DFT results

Compound, Space group, Functional, Remark, Energy of formation [eV/atom]
VTaSe4, Cmmm, vdW-DF, doubtful: it includes the strain energy of another functional's geometry, -0.59
Li2TiMoO6, R3, SCAN, doubtful: it includes the strain energy of another functional's geometry, -2.64
Ni2SbBr, P-4m2, DFT-PBEsol, -, 0.07
In2GeSiO7, Cm, revPBE, doubtful: it includes the strain energy of another functional's geometry, -1.74